{"formula": "ordered GaTe0.5Se0.5", "sg": "Cm, monoclinic", "case": "ultrathin sheet, 1 layer thick", "xc": "HSE06@PBE", "remark": "doubtful", "CBM depth below vacuum [eV]": 3.53}